Simulation summary

Q: What does DFT (r2SCAN) give for I-substituted R3m InGaZnO$_4$ (O-site fraction 1.56%, dopant density 7.7×10²⁰ cm⁻³) (crystal with Ga and Zn in separate layers, periodic array of neutral dopants, site beside 1 Ga and 3 Zn, at the undoped r2SCAN lattice, no spin-orbit coupling) (remark: not checked against measurements)?
A: The n/N$_D$ is 1.

Task: estimate the LAK on r²SCAN geometries result for AlP (F-43m) at 6.25% Sn occupancy of the Al site (1.5×10²¹ Sn atoms per cm³) (periodic array of neutral dopants, at the undoped r2SCAN lattice, no spin-orbit coupling) (remark: not checked against measurements).
Answer: n/N$_D$ 1

Q: What does TASK on r²SCAN+rVV10 geometries give for 2H-MoS2 (P63/mmc) with Re on 4.17% of the Mo sites (7.7×10²⁰ cm⁻³) (bulk layered crystal, periodic array of neutral dopants, at the undoped r2SCAN+rVV10 lattice, no spin-orbit coupling) (remark: not checked against measurements)?
A: The n/N$_D$ is 1.

Q: What does LAK on r²SCAN geometries give for GaN:Zr (P63mc, [Zr] = 1.2×10²¹ cm⁻³, 2.78% of Ga sites) (periodic array of neutral dopants, at the undoped r2SCAN lattice, no spin-orbit coupling) (remark: not checked against measurements)?
A: The n/N$_D$ is 1.

Task: estimate the LAK on r²SCAN geometries result for InGaZnO4 (R3m) with Ta on 4% of the In sites (4.9×10²⁰ cm⁻³) (crystal with Ga and Zn in separate layers, periodic array of neutral dopants, at the undoped r2SCAN lattice, no spin-orbit coupling) (remark: not checked against measurements).
Answer: n/N$_D$ 2

Task: estimate the TASK on r²SCAN geometries result for BAs (F-43m) with Ge on 1.56% of the B sites (5.7×10²⁰ cm⁻³) (periodic array of neutral dopants, at the undoped r2SCAN lattice, no spin-orbit coupling) (remark: not checked against measurements).
Answer: n/N$_D$ 1

Task: estimate the LAK on r²SCAN geometries result for Sn-doped BAs (F-43m, 5.7×10²⁰ cm⁻³, 1.56% of B sites substituted) (periodic array of neutral dopants, at the undoped r2SCAN lattice, no spin-orbit coupling) (remark: not checked against measurements).
Answer: n/N$_D$ 1

Q: What does DFT (r2SCAN) give for InSb (F-43m) with Sn on 3.12% of the In sites (4.5×10²⁰ cm⁻³) (periodic array of neutral dopants, at the undoped r2SCAN+rVV10 lattice, no spin-orbit coupling) (remark: not checked against measurements)?
A: The n/N$_D$ is 1.

Q: What does TASK on r²SCAN geometries give for wurtzite-structure CdS (P6₃mc) with an Cl concentration of 1.2×10²¹ cm⁻³, i.e. 6.25% of the S replaced (periodic array of neutral dopants, at the undoped r2SCAN+rVV10 lattice, no spin-orbit coupling) (remark: not checked against measurements)?
A: The n/N$_D$ is 1.

Q: What does LAK on r²SCAN geometries give for cubic SrTiO$_3$:Cl (Pm-3m) with Cl_O on 1.23% of O sites, 6.2×10²⁰ cm⁻³ (periodic array of neutral dopants, at the undoped r2SCAN lattice, no spin-orbit coupling) (remark: not checked against measurements; forms that distort the whole host were lower)?
A: The n/N$_D$ is 1.

Q: What does TASK on r²SCAN geometries give for cubic SrTiO3 (Pm-3m) with Y on 6.25% of the Sr sites (1.0×10²¹ cm⁻³) (periodic array of neutral dopants, at the undoped r2SCAN lattice, no spin-orbit coupling) (remark: not checked against measurements; forms that distort the whole host were lower)?
A: The n/N$_D$ is 1.

Q: What does DFT (r2SCAN) give for Sb-substituted cubic SrTiO$_3$ (Pm-3m) ([Sb] = 1.0×10²¹ cm⁻³, 6.25% of Ti sites) (periodic array of neutral dopants, at the undoped r2SCAN lattice, no spin-orbit coupling) (remark: not checked against measurements; forms that distort the whole host were lower)?
A: The n/N$_D$ is 1.

Task: estimate the LAK on r²SCAN geometries result for S-doped InSb (F-43m, 4.5×10²⁰ cm⁻³, 3.12% of Sb sites substituted) (periodic array of neutral dopants, at the undoped r2SCAN+rVV10 lattice, no spin-orbit coupling) (remark: not checked against measurements).
Answer: n/N$_D$ 1

Q: What does LAK on r²SCAN geometries give for cubic SrTiO$_3$:Sb (Pm-3m) with Sb_Ti on 3.7% of Ti sites, 6.2×10²⁰ cm⁻³ (periodic array of neutral dopants, at the undoped r2SCAN lattice, no spin-orbit coupling) (remark: not checked against measurements; forms that distort the whole host were lower)?
A: The n/N$_D$ is 1.

Task: estimate the HSE06 on r²SCAN geometries result for α-Ga$_2$O$_3$ (R-3c) with Cl at 2.08% of the O positions and a dopant density of 1.3 × 10²¹ /cm³ (periodic array of neutral dopants, at the undoped r2SCAN lattice, no spin-orbit coupling) (remark: not checked against measurements).
Answer: n/N$_D$ 1 and calculated intrinsic band gap of the host material 4.616 eV

Task: estimate the DFT (r2SCAN) result for cubic ZnS:I (F-43m) with I_S on 1.56% of S sites, 4.0×10²⁰ cm⁻³ (periodic array of neutral dopants, at the undoped r2SCAN lattice, no spin-orbit coupling) (remark: not checked against measurements).
Answer: n/N$_D$ 1

Task: estimate the DFT (r2SCAN) result for α-Ga2O3 (R-3c) with Nb on 6.25% of the Ga sites (2.6×10²¹ cm⁻³) (periodic array of neutral dopants, at the undoped r2SCAN lattice, no spin-orbit coupling) (remark: not checked against measurements; one dopant per cell can't show mixed charge states; dopant states pin the Fermi level, so the carrier count is an estimate).
Answer: n/N$_D$ 0.03

Q: What does HSE06 on r²SCAN geometries give for Ga_Cd-doped wurtzite CdSe (P63mc, 2.78% of Cd sites, 4.9×10²⁰ cm⁻³) (periodic array of neutral dopants, at the undoped r2SCAN+rVV10 lattice, no spin-orbit coupling) (remark: not checked against measurements)?
A: The n/N$_D$ is 1 and the calculated intrinsic band gap of the host material is 1.559 eV.

Q: What does TASK on r²SCAN geometries give for BP (F-43m) at 3.12% C occupancy of the B site (1.3×10²¹ C atoms per cm³) (periodic array of neutral dopants, at the undoped r2SCAN lattice, no spin-orbit coupling) (remark: not checked against measurements)?
A: The n/N$_D$ is 1.

Task: estimate the DFT (r2SCAN) result for anatase TiO$_2$ (I41/amd) with H/(H+O) = 3.12% (1.8×10²¹ cm⁻³) (periodic array of neutral dopants, at the undoped r2SCAN lattice, no spin-orbit coupling) (remark: not checked against measurements).
Answer: n/N$_D$ 1

Task: estimate the LAK on r²SCAN geometries result for BAs (F-43m) with Sn on 6.25% of the B sites (2.3×10²¹ cm⁻³) (periodic array of neutral dopants, at the undoped r2SCAN lattice, no spin-orbit coupling) (remark: not checked against measurements).
Answer: n/N$_D$ 1

Q: What does TASK on r²SCAN geometries give for substitutionally Mo-doped Zn$_2$SnO$_4$ (P$_{4122}$) (12.5% of Zn sites, 3.1×10²¹ cm⁻³) (periodic array of neutral dopants, site beside 6 O, at the undoped r2SCAN lattice, no spin-orbit coupling) (remark: not checked against measurements; one dopant per cell can't show mixed charge states)?
A: The n/N$_D$ is 1.